DFT (r2SCAN) run on amorphous 4:1:1 indium-gallium-zinc oxide, In atom (bonded to 6 O; 3.83 Å from the defect) at an O vacancy (charge 0; the missing O was bonded to 3 In and 1 Zn; nearest metals In at 1.9 Å, In at 2.0 Å, In at 2.4 Å, Zn at 2.7 Å and Ga at 3.6 Å) (remark: not checked against measurements; a learned potential made the glass; it may ionize in a larger cell; with the core hole its sign may differ) finished: initial-state In 1s binding-energy shift (relative to its element's mean in the defect-free film) = -0.21 eV, initial-state In 1s binding-energy shift (relative to the same atom without the defect) = -0.01 eV
DFT (r2SCAN) run on amorphous 4:2:3 indium-gallium-zinc oxide, In atom (bonded to 6 O; 3.34 Å from the defect) at interstitial H (charge +1; as a hydroxyl; nearest metals Zn at 2.5 Å, In at 2.6 Å, Ga at 2.6 Å, In at 3.3 Å and Ga at 3.4 Å) (remark: not checked against measurements; a learned potential made the glass; includes a lasting rearrangement of the glass; without the cell's charged background, about 0.2 eV higher per unit of positive charge; with the core hole its sign may differ) finished: initial-state In 1s binding-energy shift (relative to its element's mean in the defect-free film) = -0.08 eV, initial-state In 1s binding-energy shift (relative to the same atom without the defect) = -0.07 eV
DFT (r2SCAN) run on InGaZnO₄ in the amorphous state, In atom (bonded to 4 O; 3.64 Å from the defect) at interstitial H (charge +1; as a hydroxyl; nearest metals Zn at 2.5 Å, Ga at 2.5 Å, In at 2.6 Å, In at 3.4 Å and In at 3.4 Å) (remark: not checked against measurements; a learned potential made the glass; without the cell's charged background, about 0.2 eV higher per unit of positive charge; with the core hole its sign may differ) finished: initial-state In 1s binding-energy shift (relative to its element's mean in the defect-free film) = -0.05 eV, initial-state In 1s binding-energy shift (relative to the same atom without the defect) = 0.09 eV
DFT (r2SCAN) run on amorphous 2:1:1 indium-gallium-zinc oxide, In atom (bonded to 5 O; 3.24 Å from the defect) at an O vacancy (charge 0; the missing O was bonded to 1 In and 2 Ga; nearest metals Ga at 1.6 Å, Ga at 1.6 Å, In at 2.1 Å, Zn at 3.2 Å and In at 3.2 Å) (remark: not checked against measurements; a learned potential made the glass; with the core hole its sign may differ) finished: initial-state In 1s binding-energy shift (relative to its element's mean in the defect-free film) = 0.07 eV, initial-state In 1s binding-energy shift (relative to the same atom without the defect) = -0.09 eV
DFT (r2SCAN) run on amorphous In2O3, In atom (bonded to 6 O; 3.91 Å from the defect) at interstitial H (charge -1; as a hydroxyl; nearest metals In at 2.7 Å, In at 2.8 Å, In at 2.9 Å, In at 3.0 Å and In at 3.1 Å) (remark: not checked against measurements; a learned potential made the glass; it may ionize in a larger cell; metals trap two of the electrons, and in HSE06 such forms are almost never as stable as charge +1; without the cell's charged background, about 0.2 eV higher per unit of positive charge; with the core hole its sign may differ) finished: initial-state In 1s binding-energy shift (relative to its element's mean in the defect-free film) = 0.21 eV, initial-state In 1s binding-energy shift (relative to the same atom without the defect) = 0.05 eV
DFT (r2SCAN) run on amorphous In-Zn mixed oxide with a molar In-to-Zn ratio of 5:1, In atom (with a share of the trapped electrons; neighbours O at 2.12, 2.16 and 2.23 Å; nearest metal In at 2.84 Å; 2.12 Å from the defect) at an O vacancy (charge 0; the missing O was bonded to 4 In; nearest metals In at 2.1 Å, In at 2.2 Å, In at 2.6 Å, In at 2.7 Å and Zn at 3.3 Å) (remark: not checked against measurements; a learned potential made the glass; the structure isn't a minimum in HSE06; with the core hole its sign may differ) finished: initial-state In 1s binding-energy shift (relative to its element's mean in the defect-free film) = 0.65 eV, initial-state In 1s binding-energy shift (relative to the same atom without the defect) = 0.32 eV
DFT (r2SCAN) run on amorphous In-Ga mixed oxide with a molar In-to-Ga ratio of 3:1, In atom (bonded to 6 O; 3.83 Å from the defect) at an O vacancy holding two H (charge 0; as two H on metals; the missing O was bonded to 2 In and 2 Ga; nearest metals Ga at 2.1 Å, In at 2.1 Å, Ga at 2.2 Å, In at 2.5 Å and Ga at 3.3 Å) (remark: not checked against measurements; a learned potential made the glass; with the core hole its sign may differ) finished: initial-state In 1s binding-energy shift (relative to its element's mean in the defect-free film) = -0.50 eV, initial-state In 1s binding-energy shift (relative to the same atom without the defect) = 0.05 eV
DFT (r2SCAN) run on amorphous In-Zn mixed oxide with a molar In-to-Zn ratio of 1:3, In atom (bonded to 5 O and 1 H; to 6 O without the defect; 1.95 Å from the defect) at an O vacancy holding one H (charge +1; as H on metal; the missing O was bonded to 2 In and 1 Zn; nearest metals Zn at 1.8 Å, In at 2.1 Å, Zn at 2.7 Å, In at 2.7 Å and Zn at 2.9 Å) (remark: not checked against measurements; a learned potential made the glass; includes a lasting rearrangement of the glass; without the cell's charged background, about 0.2 eV higher per unit of positive charge; with the core hole its sign may differ) finished: initial-state In 1s binding-energy shift (relative to its element's mean in the defect-free film) = 0.01 eV, initial-state In 1s binding-energy shift (relative to the same atom without the defect) = 0.15 eV
DFT (r2SCAN) run on amorphous 10:1:1 indium-gallium-zinc oxide, In atom (bonded to 5 O; to 6 O without the defect; 3.89 Å from the defect) at an O vacancy holding two H (charge 0; as two H on metals; the missing O was bonded to 3 In and 1 Zn; nearest metals In at 2.1 Å, In at 2.2 Å, Zn at 2.3 Å, In at 3.1 Å and In at 3.2 Å) (remark: not checked against measurements; a learned potential made the glass; with the core hole its sign may differ) finished: initial-state In 1s binding-energy shift (relative to its element's mean in the defect-free film) = -0.17 eV, initial-state In 1s binding-energy shift (relative to the same atom without the defect) = -0.16 eV
DFT (r2SCAN) run on amorphous 3:1:1 indium-gallium-zinc oxide, In atom (bonded to 6 O; 2.74 Å from the defect) at interstitial H (charge -1; as a hydroxyl; nearest metals In at 2.5 Å, In at 2.6 Å, In at 2.7 Å, Zn at 2.8 Å and In at 2.8 Å) (remark: not checked against measurements; a learned potential made the glass; metals trap two of the electrons, and in HSE06 such forms are almost never as stable as charge +1; includes a lasting rearrangement of the glass; without the cell's charged background, about 0.2 eV higher per unit of positive charge; with the core hole its sign may differ) finished: initial-state In 1s binding-energy shift (relative to its element's mean in the defect-free film) = 0.17 eV, initial-state In 1s binding-energy shift (relative to the same atom without the defect) = -0.08 eV
DFT (r2SCAN) run on amorphous 1:1:2 indium-gallium-zinc oxide, In atom (bonded to 5 O; 3.77 Å from the defect) at an O vacancy holding one H (charge -1; as H on metal; the missing O was bonded to 3 In and 1 Zn; nearest metals Zn at 1.9 Å, In at 2.2 Å, In at 2.6 Å, In at 3.1 Å and Zn at 3.7 Å) (remark: not checked against measurements; a learned potential made the glass; metals trap two of the electrons, and in HSE06 such forms are almost never as stable as charge +1; includes a lasting rearrangement of the glass; without the cell's charged background, about 0.2 eV higher per unit of positive charge; with the core hole its sign may differ) finished: initial-state In 1s binding-energy shift (relative to its element's mean in the defect-free film) = 0.36 eV, initial-state In 1s binding-energy shift (relative to the same atom without the defect) = -0.06 eV
DFT (r2SCAN) run on amorphous 1:3:2 indium-gallium-zinc oxide, In atom (bonded to 6 O; 2.68 Å from the defect) at an O vacancy holding two H (charge 0; as two H on metals; the missing O was bonded to 2 Ga and 1 Zn; nearest metals Ga at 1.7 Å, Zn at 2.0 Å, Ga at 2.0 Å, Ga at 3.1 Å and In at 3.4 Å) (remark: not checked against measurements; a learned potential made the glass; with the core hole its sign may differ) finished: initial-state In 1s binding-energy shift (relative to its element's mean in the defect-free film) = -0.61 eV, initial-state In 1s binding-energy shift (relative to the same atom without the defect) = -0.01 eV
DFT (r2SCAN) run on amorphous In-Ga-Zn oxide (In:Ga:Zn = 3:1:2), In atom (with a share of the trapped electrons; neighbours O at 2.15, 2.27, 2.36 and 2.39 Å; nearest metal Zn at 2.91 Å; 2.65 Å from the defect) at interstitial H (charge -1; as a hydroxyl; nearest metals Zn at 2.3 Å, Zn at 2.5 Å, In at 2.6 Å, In at 2.6 Å and In at 2.9 Å) (remark: not checked against measurements; a learned potential made the glass; it may ionize in a larger cell; metals trap two of the electrons, and in HSE06 such forms are almost never as stable as charge +1; without the cell's charged background, about 0.2 eV higher per unit of positive charge; with the core hole its sign may differ) finished: initial-state In 1s binding-energy shift (relative to its element's mean in the defect-free film) = 0.45 eV, initial-state In 1s binding-energy shift (relative to the same atom without the defect) = 0.54 eV
DFT (r2SCAN) run on amorphous 2:3:1 indium-gallium-zinc oxide, In atom (bonded to 6 O; 3.66 Å from the defect) at interstitial H (charge -1; as H on metal; nearest metals Zn at 1.6 Å, Ga at 1.9 Å, Zn at 2.3 Å, Ga at 2.8 Å and Ga at 3.0 Å) (remark: not checked against measurements; a learned potential made the glass; usually not the lowest form at this charge; without the cell's charged background, about 0.2 eV higher per unit of positive charge; with the core hole its sign may differ) finished: initial-state In 1s binding-energy shift (relative to its element's mean in the defect-free film) = -0.10 eV, initial-state In 1s binding-energy shift (relative to the same atom without the defect) = -0.19 eV
DFT (r2SCAN) run on amorphous 1:1:4 indium-gallium-zinc oxide, In atom (bonded to 5 O; 3.91 Å from the defect) at an O vacancy (charge 0; the missing O was bonded to 1 In, 1 Ga and 1 Zn; nearest metals Ga at 1.4 Å, Zn at 1.5 Å, In at 2.8 Å, Ga at 3.3 Å and Zn at 3.5 Å) (remark: not checked against measurements; a learned potential made the glass; with the core hole its sign may differ) finished: initial-state In 1s binding-energy shift (relative to its element's mean in the defect-free film) = -0.08 eV, initial-state In 1s binding-energy shift (relative to the same atom without the defect) = -0.15 eV
DFT (r2SCAN) run on amorphous In-Ga mixed oxide with a molar In-to-Ga ratio of 1:1, In atom (bonded to 5 O; 2.65 Å from the defect) at interstitial H (charge +1; as a hydroxyl; nearest metals In at 2.7 Å, Ga at 2.7 Å, In at 2.7 Å, Ga at 2.8 Å and In at 2.9 Å) (remark: not checked against measurements; a learned potential made the glass; includes a lasting rearrangement of the glass; without the cell's charged background, about 0.2 eV higher per unit of positive charge; with the core hole its sign may differ) finished: initial-state In 1s binding-energy shift (relative to its element's mean in the defect-free film) = 0.20 eV, initial-state In 1s binding-energy shift (relative to the same atom without the defect) = 0.16 eV